Relaxed structures from a DFT study of these cases:
- a C vacancy with 2 N in place of 2 Si beside it near the interface of SiO2 on the polar faces of 4H-SiC
- a C vacancy near the interface of SiO2 on the polar faces of 4H-SiC

They can include metastable forms and reference structures, such as a clean host or a free molecule. Learned potentials proposed many of the starting structures, and made any amorphous part.

A periodic cell (C90H8N2O63Si118, charge +2, net moment 2 μB), relaxed in r2SCAN:
281
Lattice="11.0972 0 0 -0.4268 11.089 0 -0.8096 0.6209 25.9901" pbc="T T T"
C 4.044 4.643 0.516
C 3.153 7.638 0.641
C 4.92 1.639 0.659
C 0.954 5.312 0.744
C 6.138 6.875 0.72
C 8.257 9.042 0.719
C 10.831 0.126 0.779
C 7.941 1.053 0.757
C 1.867 2.393 0.776
C 9.992 3.061 0.802
C 7.013 3.901 0.799
C 9.166 6.08 0.832
C 0.165 8.303 0.825
C 5.287 9.826 0.803
C 2.3 10.573 0.774
Si 3.611 2.906 1.235
Si 2.738 5.865 1.175
Si 5.718 5.142 1.304
Si 4.858 8.096 1.346
Si 7.015 10.333 1.284
Si 1.439 0.672 1.389
Si 6.576 2.186 1.362
Si 0.584 3.589 1.392
Si 8.719 4.329 1.402
Si -0.242 6.597 1.448
Si 7.834 7.335 1.364
Si 1.88 8.832 1.353
Si 9.963 9.514 1.389
Si 4.016 11.053 1.372
Si 9.614 1.376 1.51
C 2.735 5.858 3.145
C 3.601 2.91 3.178
C 5.71 5.125 3.217
C 4.859 8.086 3.245
C 7.012 10.325 3.218
C 1.447 0.679 3.28
C 6.574 2.164 3.261
C 0.596 3.618 3.282
C 8.715 4.368 3.286
C -0.239 6.584 3.31
C 7.855 7.334 3.259
C 1.888 8.82 3.254
C 9.978 9.536 3.282
C 4.016 11.048 3.264
C 9.579 1.4 3.358
Si 5.29 3.402 3.85
Si 2.32 4.14 3.82
Si 4.434 6.354 3.841
Si 6.15 0.443 3.876
Si 3.163 1.19 3.862
Si 0.19 1.904 3.937
Si 8.276 2.645 3.908
Si 10.424 4.856 3.903
Si 7.42 5.608 3.868
Si 1.48 7.086 3.861
Si 9.563 7.817 3.9
Si 6.572 8.588 3.856
Si 3.588 9.322 3.882
Si 0.599 10.037 3.892
Si 8.702 10.763 3.918
C 2.318 4.145 5.739
C 6.145 0.436 5.789
C 3.16 1.188 5.779
C 0.179 1.901 5.829
C 8.269 2.644 5.809
C 5.291 3.399 5.765
C 10.419 4.86 5.794
C 7.427 5.611 5.774
C 4.445 6.358 5.768
C 1.477 7.091 5.77
C 9.566 7.819 5.792
C 6.571 8.587 5.776
C 3.589 9.326 5.799
C 0.6 10.038 5.8
C 8.694 10.767 5.818
Si 1.465 0.668 6.421
Si 9.551 1.405 6.412
Si 6.55 2.156 6.395
Si 3.584 2.915 6.371
Si 0.62 3.641 6.383
Si 8.706 4.374 6.395
Si 5.726 5.12 6.385
Si 2.745 5.859 6.386
Si -0.233 6.591 6.381
Si 7.849 7.345 6.378
Si 4.868 8.088 6.399
Si 1.889 8.814 6.41
Si 9.987 9.541 6.414
Si 6.984 10.301 6.434
Si 4.013 11.057 6.407
C 1.472 0.66 8.34
C 9.543 1.403 8.304
C 6.522 2.145 8.315
C 3.565 2.929 8.266
C 0.624 3.64 8.267
C 8.713 4.366 8.3
C 5.737 5.112 8.303
C 2.745 5.859 8.291
C -0.225 6.593 8.268
C 7.847 7.356 8.265
C 4.87 8.094 8.318
C 1.896 8.814 8.324
C 9.984 9.546 8.31
C 4.011 11.078 8.343
C 6.968 10.319 8.378
Si 9.149 6.135 8.842
Si 1.88 2.41 8.909
Si 10.035 3.117 8.865
Si 6.995 3.827 8.895
Si 4.02 4.634 8.906
Si 1.043 5.354 8.916
Si 6.158 6.849 8.907
Si 3.172 7.568 8.934
Si 0.179 8.314 8.915
Si 8.264 9.074 8.927
Si -0.684 11.27 8.923
Si 7.824 0.979 8.966
Si 4.797 1.734 8.985
Si 5.238 9.83 8.978
Si 2.358 10.524 8.964
C 10.086 3.097 10.731
C 9.15 6.142 10.697
C 1.92 2.384 10.809
C 7.027 3.649 10.823
C 4.061 4.593 10.806
C 1.059 5.334 10.833
C 6.175 6.808 10.804
C 3.187 7.533 10.847
C 0.175 8.309 10.812
C 8.216 9.117 10.825
C -0.65 11.265 10.816
C 7.781 1.127 10.941
C 2.521 10.48 10.93
C 5.099 9.871 10.957
Si 8.797 4.361 11.13
Si 3.655 2.842 11.348
Si 1.521 0.663 11.431
Si 5.784 5.039 11.411
Si -0.25 6.556 11.422
Si 7.867 7.325 11.421
Si 9.983 9.555 11.423
Si 9.637 1.455 11.504
N 6.993 2.296 11.548
Si 0.638 3.613 11.47
Si 2.772 5.806 11.47
Si 4.876 8.005 11.514
Si 1.894 8.737 11.464
Si 6.923 10.37 11.503
N 3.907 10.582 11.613
C 8.78 4.349 12.847
C 6.699 2.19 13.06
C 4.014 10.89 13.115
C 1.479 0.645 13.257
C 3.65 2.84 13.348
C 5.844 5.071 13.255
C -0.272 6.522 13.32
C 7.91 7.266 13.309
C 1.875 8.75 13.32
C 10.014 9.549 13.281
C 0.596 3.603 13.411
C 2.808 5.821 13.368
C 4.935 8.016 13.434
C 7.035 10.267 13.354
C 9.619 1.448 13.463
Si 6.178 0.432 13.769
Si 3.186 1.082 13.846
Si 5.391 3.381 13.836
Si 7.66 5.434 13.819
Si 8.419 2.888 13.887
Si 10.233 4.789 13.886
Si 4.575 6.252 13.942
Si 1.431 7.023 13.935
Si 9.608 7.806 13.874
Si 0.617 10.014 13.9
Si 0.276 1.86 14.024
Si 2.291 4.145 14.019
Si 6.677 8.509 14.005
Si 3.55 9.129 14.044
Si 8.746 10.774 13.96
C 8.734 4.4 15.171
O 5.958 0.65 15.363
H 1.271 7.088 15.38
O 3.063 0.873 15.475
O 5.588 3.526 15.47
O 4.849 6.076 15.546
O 9.565 7.944 15.495
O 0.675 10.183 15.534
O 2.049 4.393 15.631
O 7.024 8.56 15.622
O 8.745 10.526 15.579
O 0.558 1.653 15.662
O 3.343 8.911 15.654
Si 1.632 0.493 16.204
Si 8.527 9.014 16.162
H 8.696 4.412 16.257
Si 5.25 4.785 16.465
Si 6.185 0.782 16.992
O 2.526 6.657 17.045
H 10.47 1.769 17.144
Si 2.465 5.041 17.08
Si 3.092 8.177 17.121
O 7.466 1.743 17.214
O 3.938 4.422 17.33
O 6.339 5.163 17.58
O 6.007 10.379 17.598
O 4.887 1.481 17.671
O 8.853 8.981 17.71
O 4.552 8.137 17.778
O 1.347 11.452 17.795
O 10.008 1.463 17.932
O 2.057 9.006 18.041
Si 8.594 2.107 18.338
O 1.556 4.532 18.305
O 8.732 3.732 18.459
Si 5.625 9.079 18.521
O 8.985 6.455 18.631
Si 8.448 7.966 18.908
O 6.835 8.083 18.907
Si 1.516 10.261 18.928
Si 4.577 2.198 19.109
Si 5.924 5 19.191
O 3.017 2.575 19.275
O 5.521 3.454 19.388
Si 8.734 5.048 19.422
H 4.865 5.919 19.592
O 0.09 10.017 19.633
O 8.123 1.412 19.722
Si 1.904 3.67 19.659
O 4.998 9.608 19.892
O 7.26 5.227 20.07
O 2.577 10.57 20.125
O 4.995 1.139 20.237
O 0.544 2.96 20.172
O 9.089 8.537 20.259
O 9.828 4.837 20.58
Si 4.124 10.735 20.625
Si -0.991 9.675 20.798
O 2.431 4.637 20.874
Si 8.648 1.141 21.233
Si -0.512 3.57 21.26
O 9.232 10.958 21.256
O 9.51 2.449 21.673
O 1.047 6.684 21.762
O -0.216 9.026 22.064
O 7.344 0.92 22.187
Si 1.639 5.228 22.174
O 4.552 10.631 22.182
O 0.396 4.192 22.471
Si 0.196 7.637 22.76
Si 5.619 11.51 23.051
O 9.962 6.805 23.215
O 2.515 5.474 23.515
O 5.184 1.543 23.805
O 8.809 4.48 24.122
O 1.141 7.92 24.053
O 9.729 2.045 24.323
O 4.148 3.707 24.254
O 5.062 6.008 24.327
O 3.927 8.208 24.287
O 6.668 8.253 24.305
O 2.371 10.136 24.35
O 6.154 10.664 24.309
O -0.018 11.263 24.349
O 2.603 1.611 24.388
O 8.701 10.381 24.353
Si 9.577 5.894 24.486
Si 3.671 5.176 24.612
Si 4.074 2.203 24.75
Si 5.305 7.528 24.835
Si 2.428 8.579 24.774
Si 7.304 9.681 24.848
Si 1.483 11.341 24.915
Si 9.612 11.643 24.896
Si 8.77 3.137 25.057
O 7.413 2.158 25.349
O -0.108 5.67 25.306
O 8.545 6.787 25.377
H 0.973 3.024 25.67
H 6.233 4.508 25.694
H -0.665 8.877 25.719
H 4.448 10.457 25.699

A periodic cell (C90H8N2O63Si118, charge -1, net moment 1 μB), relaxed in r2SCAN:
281
Lattice="11.0972 0 0 -0.4268 11.089 0 -0.8096 0.6209 25.9901" pbc="T T T"
C 4.045 4.637 0.513
C 3.154 7.632 0.639
C 4.924 1.633 0.658
C 0.957 5.305 0.743
C 6.14 6.867 0.717
C 8.258 9.035 0.715
C 10.835 0.119 0.776
C 7.945 1.046 0.755
C 1.871 2.386 0.773
C 9.997 3.055 0.797
C 7.017 3.894 0.796
C 9.169 6.072 0.829
C 0.168 8.294 0.821
C 5.29 9.819 0.798
C 2.304 10.566 0.772
Si 3.613 2.899 1.248
Si 2.74 5.859 1.187
Si 5.721 5.133 1.314
Si 7.017 10.327 1.296
Si 1.444 0.666 1.397
Si 6.582 2.179 1.372
Si 0.589 3.582 1.4
Si 8.721 4.322 1.41
Si 7.837 7.327 1.37
Si 4.86 8.09 1.355
Si 1.881 8.825 1.363
Si 9.967 9.506 1.396
Si 4.021 11.046 1.382
Si 9.616 1.371 1.516
Si -0.24 6.589 1.455
C 2.738 5.852 3.139
C 3.606 2.903 3.175
C 5.713 5.117 3.212
C 4.861 8.079 3.238
C 1.892 8.812 3.25
C 7.016 10.317 3.214
C 1.453 0.672 3.274
C 6.578 2.155 3.256
C 0.599 3.612 3.275
C 8.718 4.358 3.281
C -0.237 6.574 3.306
C 7.859 7.324 3.251
C 9.983 9.527 3.276
C 4.021 11.041 3.259
C 9.584 1.392 3.351
Si 2.322 4.134 3.832
Si 6.154 0.437 3.895
Si 3.17 1.182 3.876
Si 0.196 1.897 3.943
Si 8.278 2.636 3.924
Si 5.297 3.392 3.867
Si 10.425 4.846 3.917
Si 7.423 5.597 3.88
Si 4.436 6.347 3.852
Si 1.482 7.08 3.873
Si 9.566 7.808 3.91
Si 6.575 8.576 3.864
Si 3.592 9.316 3.897
Si 0.603 10.03 3.903
Si 8.707 10.754 3.927
C 2.32 4.14 5.729
C 6.152 0.427 5.787
C 3.169 1.182 5.772
C 0.189 1.895 5.814
C 8.273 2.632 5.805
C 5.3 3.388 5.763
C 10.418 4.849 5.795
C 7.43 5.598 5.768
C 4.446 6.351 5.759
C 1.478 7.085 5.766
C 9.569 7.81 5.787
C 6.574 8.57 5.759
C 3.595 9.321 5.795
C 0.606 10.032 5.794
C 8.702 10.756 5.806
Si 1.476 0.666 6.434
Si 9.564 1.397 6.419
Si 6.558 2.144 6.444
Si 3.59 2.911 6.388
Si 0.624 3.631 6.398
Si 8.701 4.357 6.422
Si 5.726 5.111 6.401
Si 2.747 5.852 6.397
Si -0.232 6.58 6.396
Si 7.851 7.33 6.39
Si 4.871 8.081 6.412
Si 1.895 8.81 6.427
Si 9.992 9.534 6.426
Si 6.988 10.281 6.441
Si 4.022 11.054 6.441
C 3.571 2.932 8.244
C 1.486 0.659 8.323
C 9.567 1.391 8.274
C 6.541 2.123 8.336
C 0.626 3.631 8.268
C 8.7 4.347 8.307
C 5.733 5.109 8.287
C 2.743 5.857 8.284
C -0.226 6.581 8.266
C 7.852 7.334 8.258
C 4.872 8.088 8.308
C 1.9 8.812 8.32
C 9.994 9.535 8.303
C 6.976 10.28 8.328
C 4.019 11.075 8.344
Si 1.9 2.406 8.924
Si 10.03 3.097 8.879
Si 4.023 4.631 8.911
Si 1.045 5.343 8.925
Si 9.146 6.108 8.857
Si 6.155 6.842 8.918
Si 3.177 7.566 8.944
Si 0.185 8.303 8.926
Si 8.27 9.053 8.933
Si -0.665 11.266 8.932
Si 7.861 0.917 8.988
Si 6.962 3.812 8.957
Si 5.255 9.833 8.997
Si 2.37 10.53 8.989
Si 4.794 1.745 9.064
C 10.087 3.071 10.734
C 9.156 6.096 10.7
C 7.996 0.83 10.802
C 1.977 2.385 10.815
C 4.072 4.603 10.803
C 1.063 5.32 10.829
C 6.17 6.842 10.805
C 3.192 7.525 10.844
C 0.188 8.281 10.809
C 8.256 9.033 10.817
C -0.585 11.247 10.809
C 6.963 3.766 10.869
C 5.138 9.841 10.945
C 2.518 10.468 10.925
Si 8.754 4.314 11.142
Si 3.817 2.794 11.299
Si 1.569 0.654 11.413
Si 5.773 5.107 11.424
Si -0.252 6.537 11.412
Si 7.884 7.292 11.411
Si 1.911 8.757 11.45
Si 10.004 9.541 11.403
Si 6.974 10.329 11.448
Si 9.604 1.396 11.455
Si 0.655 3.586 11.46
Si 2.782 5.797 11.46
Si 4.884 8.051 11.496
N 3.947 10.674 11.584
N 6.426 2.579 11.671
C 8.792 4.356 12.857
C 4.026 10.903 13.143
C 6.663 2.299 13.178
C 1.499 0.653 13.255
C 5.832 5.106 13.295
C -0.264 6.522 13.314
C 7.915 7.273 13.306
C 1.886 8.757 13.315
C 10.023 9.552 13.272
C 7.035 10.291 13.33
C 9.623 1.448 13.443
C 3.658 2.859 13.364
C 0.608 3.606 13.411
C 2.811 5.828 13.364
C 4.934 8.037 13.429
Si 6.173 0.493 13.739
Si 3.212 1.101 13.839
Si 7.665 5.44 13.822
Si 8.391 2.88 13.862
Si 5.369 3.421 13.916
Si 10.239 4.783 13.879
Si 4.57 6.292 13.943
Si 1.441 7.034 13.909
Si 9.615 7.809 13.853
Si 0.631 10.021 13.878
Si 8.742 10.788 13.925
Si 0.269 1.857 13.989
Si 2.313 4.136 13.992
Si 6.673 8.54 13.973
Si 3.571 9.189 14.016
C 8.746 4.401 15.172
O 5.975 0.632 15.374
H 1.275 7.086 15.356
O 3.063 0.903 15.487
O 9.568 7.949 15.486
O 0.685 10.186 15.527
O 5.517 3.605 15.567
O 2.098 4.394 15.634
O 4.789 6.154 15.579
O 7.018 8.573 15.61
O 8.752 10.536 15.563
O 0.533 1.653 15.652
O 3.344 8.923 15.65
Si 8.523 9.024 16.121
Si 1.626 0.51 16.169
H 8.715 4.435 16.258
Si 5.21 4.887 16.505
Si 6.175 0.786 16.971
H 10.428 1.705 17.067
Si 2.441 5.076 17.069
O 2.458 6.693 17.077
Si 3.075 8.198 17.09
O 7.447 1.752 17.237
O 3.924 4.539 17.43
O 6.311 5.263 17.628
O 5.991 10.396 17.627
O 4.882 1.489 17.675
O 8.83 8.988 17.687
O 4.523 8.139 17.798
O 1.325 11.479 17.779
O 10.011 1.505 17.918
O 2.062 9.036 18.046
Si 8.59 2.12 18.324
O 1.518 4.538 18.291
O 8.708 3.744 18.487
Si 5.6 9.088 18.516
O 8.965 6.471 18.649
Si 8.428 7.989 18.886
O 6.816 8.102 18.928
Si 1.512 10.297 18.9
Si 4.579 2.221 19.094
Si 5.904 5.035 19.219
O 3.017 2.593 19.276
O 5.52 3.478 19.392
Si 8.712 5.063 19.432
Si 1.893 3.686 19.631
O 0.095 10.042 19.636
O 8.146 1.42 19.723
H 4.856 5.934 19.693
O 4.977 9.617 19.9
O 7.248 5.24 20.104
O 2.565 10.616 20.115
O 4.995 1.168 20.238
O 0.542 2.97 20.173
O 9.08 8.565 20.238
O 9.819 4.852 20.587
Si 4.114 10.763 20.61
Si -0.99 9.687 20.783
O 2.421 4.65 20.859
Si 8.656 1.151 21.23
Si -0.515 3.583 21.253
O 9.241 10.968 21.271
O 9.514 2.46 21.681
O 1.046 6.691 21.759
O -0.228 9.022 22.054
O 7.347 0.933 22.184
Si 1.641 5.233 22.165
O 4.542 10.658 22.173
O 0.396 4.202 22.468
Si 0.191 7.639 22.757
Si 5.619 11.519 23.044
O 9.961 6.801 23.213
O 2.521 5.476 23.505
O 5.193 1.552 23.81
O 1.14 7.923 24.045
O 8.822 4.469 24.114
O 4.133 3.702 24.246
O 9.738 2.038 24.322
O 5.059 6.003 24.32
O 3.924 8.198 24.283
O 6.662 8.251 24.301
O 2.37 10.128 24.346
O 8.699 10.38 24.349
O 6.156 10.657 24.289
O -0.014 11.257 24.347
O 2.611 1.596 24.383
Si 9.581 5.886 24.487
Si 3.667 5.173 24.618
Si 4.076 2.201 24.76
Si 5.303 7.521 24.842
Si 2.428 8.573 24.781
Si 7.301 9.68 24.851
Si 1.486 11.333 24.922
Si 9.616 11.636 24.903
Si 8.778 3.129 25.062
O 7.422 2.15 25.342
O -0.102 5.675 25.299
O 8.539 6.772 25.368
H 0.978 3.018 25.668
H 6.237 4.5 25.691
H -0.661 8.868 25.715
H 4.453 10.452 25.695

A periodic cell (C90H8N2O63Si118, charge +4), relaxed in r2SCAN:
281
Lattice="11.0972 0 0 -0.4268 11.089 0 -0.8096 0.6209 25.9901" pbc="T T T"
C 4.046 4.634 0.51
C 4.915 1.631 0.649
C 3.154 7.628 0.63
C 7.942 1.041 0.741
C 0.955 5.303 0.734
C 6.141 6.865 0.707
C 8.26 9.028 0.706
C 10.831 0.114 0.763
C 1.866 2.383 0.766
C 9.993 3.05 0.791
C 7.015 3.892 0.786
C 9.168 6.069 0.823
C 0.166 8.291 0.814
C 5.287 9.815 0.791
C 2.298 10.561 0.761
Si 3.61 2.898 1.216
Si 2.739 5.856 1.157
Si 6.577 2.175 1.336
Si 5.72 5.134 1.285
Si 7.835 7.324 1.348
Si 4.86 8.083 1.326
Si 1.879 8.82 1.334
Si 7.018 10.32 1.258
Si 4.014 11.042 1.349
Si 1.438 0.66 1.368
Si 0.584 3.579 1.375
Si 8.721 4.319 1.383
Si -0.241 6.587 1.436
Si 9.964 9.502 1.37
Si 9.617 1.364 1.489
C 2.736 5.848 3.14
C 6.578 2.154 3.245
C 3.601 2.9 3.169
C 5.713 5.117 3.206
C 4.862 8.072 3.233
C 1.886 8.807 3.243
C 7.017 10.311 3.2
C 4.016 11.035 3.25
C 1.447 0.668 3.268
C 9.584 1.388 3.343
C 0.598 3.609 3.276
C 8.718 4.361 3.274
C -0.237 6.574 3.305
C 7.857 7.323 3.251
C 9.981 9.525 3.272
Si 6.156 0.427 3.837
Si 3.161 1.179 3.83
Si 5.293 3.395 3.817
Si 2.32 4.132 3.8
Si 4.435 6.342 3.824
Si 1.48 7.075 3.849
Si 6.574 8.576 3.836
Si 0.192 1.894 3.918
Si 8.286 2.637 3.873
Si 10.426 4.847 3.889
Si 7.422 5.598 3.852
Si 9.564 7.807 3.886
Si 3.587 9.303 3.851
Si 0.599 10.026 3.875
Si 8.705 10.751 3.897
C 5.296 3.39 5.748
C 2.317 4.136 5.741
C 6.151 0.422 5.761
C 3.16 1.174 5.763
C 0.182 1.893 5.822
C 8.289 2.64 5.784
C 10.423 4.852 5.793
C 7.428 5.6 5.771
C 4.447 6.345 5.766
C 1.478 7.078 5.769
C 9.567 7.81 5.787
C 6.571 8.577 5.766
C 3.586 9.297 5.777
C 0.601 10.029 5.795
C 8.698 10.759 5.806
Si 6.579 2.149 6.307
Si 3.585 2.905 6.313
Si 4.013 11.02 6.322
Si 1.46 0.659 6.406
Si 9.558 1.393 6.392
Si 0.618 3.63 6.375
Si 8.71 4.369 6.379
Si 5.727 5.112 6.371
Si 2.748 5.853 6.38
Si -0.234 6.584 6.372
Si 7.85 7.337 6.366
Si 4.873 8.074 6.386
Si 1.884 8.801 6.398
Si 9.987 9.532 6.401
Si 6.991 10.288 6.41
C 1.469 0.658 8.339
C 9.546 1.399 8.298
C 6.568 2.14 8.259
C 3.582 2.904 8.288
C 0.633 3.63 8.276
C 8.713 4.357 8.3
C 5.733 5.098 8.313
C 2.748 5.842 8.301
C -0.229 6.587 8.27
C 7.843 7.348 8.262
C 4.868 8.083 8.313
C 1.894 8.807 8.32
C 9.982 9.542 8.306
C 4.009 11.027 8.298
C 6.971 10.311 8.363
Si 4.858 1.661 8.572
Si 9.144 6.132 8.836
Si 7.839 0.959 8.948
Si 1.883 2.395 8.909
Si 10.035 3.11 8.855
Si 6.997 3.829 8.882
Si 4.023 4.622 8.911
Si 1.038 5.354 8.913
Si 6.154 6.846 8.906
Si 3.17 7.564 8.933
Si 0.174 8.311 8.912
Si 8.263 9.065 8.919
Si -0.691 11.264 8.917
Si 5.256 9.809 8.973
Si 2.339 10.52 8.961
C 10.059 3.093 10.733
C 9.126 6.135 10.698
C 1.915 2.387 10.826
C 6.958 3.62 10.834
C 4.049 4.582 10.832
C 1.039 5.343 10.839
C 6.152 6.813 10.806
C 0.16 8.317 10.812
C 8.203 9.114 10.822
C -0.679 11.277 10.82
C 7.716 1.132 10.946
C 3.175 7.545 10.852
C 5.095 9.884 10.947
C 2.492 10.494 10.915
Si 8.777 4.361 11.131
Si 1.504 0.646 11.435
Si 5.779 5.062 11.42
Si -0.273 6.576 11.418
Si 7.846 7.331 11.418
Si 9.965 9.557 11.424
Si 9.613 1.458 11.513
Si 0.589 3.643 11.486
Si 2.731 5.854 11.496
Si 4.863 8.042 11.514
Si 1.882 8.771 11.462
Si 6.905 10.359 11.493
C 6.995 2.304 11.556
Si 3.392 3.077 11.607
N 3.919 10.739 11.565
C 8.749 4.357 12.855
N 6.591 2.18 13.003
C 3.995 10.926 13.133
C 1.457 0.666 13.259
C 5.837 5.071 13.259
C -0.292 6.551 13.319
C 7.89 7.285 13.308
C 1.855 8.78 13.322
C 9.99 9.572 13.283
C 7.011 10.302 13.35
C 3.611 2.877 13.444
C 0.567 3.629 13.417
C 2.783 5.848 13.395
C 4.919 8.03 13.436
C 9.581 1.466 13.479
Si 6.13 0.421 13.781
Si 7.643 5.466 13.832
Si 3.157 1.074 13.895
Si 5.381 3.409 13.855
Si 10.227 4.837 13.889
Si 9.584 7.834 13.88
Si 0.594 10.034 13.918
Si 0.268 1.879 14.048
Si 8.521 2.954 13.965
Si 4.562 6.276 13.958
Si 1.409 7.07 13.955
Si 6.652 8.528 14.016
Si 3.538 9.165 14.042
Si 8.722 10.781 13.98
Si 2.221 4.21 14.095
C 8.748 4.454 15.203
O 5.995 0.745 15.35
H 1.233 7.125 15.399
O 3.042 0.861 15.512
O 5.641 3.531 15.463
O 4.869 6.075 15.547
O 9.544 7.956 15.497
O 0.629 10.216 15.546
O 0.577 1.704 15.649
O 7.01 8.573 15.622
O 3.328 8.932 15.645
O 8.72 10.537 15.589
O 1.944 4.454 15.677
Si 1.581 0.523 16.237
Si 8.511 9.025 16.181
H 8.733 4.455 16.289
Si 5.253 4.786 16.479
Si 6.238 0.816 17.004
O 2.539 6.688 17.039
Si 2.45 5.081 17.114
Si 3.089 8.214 17.124
O 7.57 1.715 17.189
O 3.911 4.402 17.275
O 6.33 5.158 17.596
O 6.015 10.395 17.564
O 4.962 1.55 17.677
O 8.854 8.993 17.719
O 4.551 8.172 17.764
O 1.301 11.481 17.825
O 10.047 1.498 17.973
O 2.043 9.039 18.028
Si 8.616 2.12 18.378
O 1.564 4.585 18.351
H -0.306 1.769 18.524
O 8.733 3.748 18.474
Si 5.629 9.105 18.512
O 8.98 6.465 18.626
Si 8.442 7.973 18.917
O 6.829 8.097 18.89
Si 1.5 10.271 18.947
Si 4.582 2.227 19.125
O 3.009 2.584 19.243
Si 5.921 5.035 19.221
O 5.485 3.504 19.433
Si 8.737 5.067 19.437
H 4.867 5.977 19.585
O 0.072 10.031 19.641
O 8.051 1.455 19.746
Si 1.916 3.682 19.676
O 5.004 9.649 19.872
O 0.532 2.959 20.142
O 7.263 5.255 20.085
O 2.569 10.575 20.13
O 4.974 1.159 20.247
O 9.075 8.538 20.269
O 9.838 4.851 20.584
Si 4.117 10.749 20.63
Si 10.088 9.68 20.808
O 2.443 4.619 20.902
Si 8.618 1.15 21.24
O 9.208 10.971 21.233
Si -0.517 3.575 21.262
O 9.507 2.451 21.656
O 1.042 6.679 21.758
O -0.227 9.03 22.066
O 7.335 0.925 22.21
Si 1.637 5.23 22.186
O 4.548 10.628 22.181
O 0.402 4.179 22.467
Si 0.19 7.636 22.753
Si 5.611 11.5 23.061
O 9.959 6.799 23.206
O 2.504 5.484 23.528
O 5.178 1.531 23.816
O 1.135 7.919 24.047
O 8.809 4.473 24.112
O 4.133 3.699 24.24
O 9.733 2.035 24.307
O 5.066 5.993 24.322
O 3.928 8.194 24.275
O 6.673 8.237 24.289
O 2.38 10.13 24.34
O 8.697 10.37 24.336
O 6.145 10.647 24.315
O -0.02 11.242 24.334
O 2.589 1.606 24.38
Si 9.576 5.887 24.474
Si 3.672 5.17 24.605
Si 4.06 2.198 24.739
Si 5.309 7.517 24.817
Si 2.43 8.57 24.757
Si 7.305 9.665 24.831
Si 1.48 11.328 24.896
Si 9.611 11.63 24.875
Si 8.772 3.127 25.039
O 7.418 2.145 25.336
O -0.11 5.659 25.299
O 8.548 6.782 25.37
H 0.972 3.016 25.659
H 6.236 4.504 25.68
H -0.665 8.862 25.708
H 4.445 10.444 25.687
